DFT results

| Crystal | Case | Method | Remark | ⁷¹Ga NMR quadrupolar coupling parameter C_Q [MHz] | η (EFG) |
|---|---|---|---|---|---|
| underdense amorphous InGaZnO₄ of density 5.24 g/cm³ | Ga atom (neighbours O at 1.84, 1.86 and 1.96 Å; H at 1.58 Å; nearest metal In at 2.80 Å; 1.58 Å from the defect) at an O vacancy holding two H (charge 0; as two H on metals; the missing O was bonded to 2 In and 1 Ga; nearest metals Ga at 1.8 Å, In at 2.3 Å, In at 2.4 Å, Ga at 3.2 Å and Ga at 3.4 Å) | r2SCAN | such values missed their lab check; a learned potential made the glass | 24.7 | 0.14 |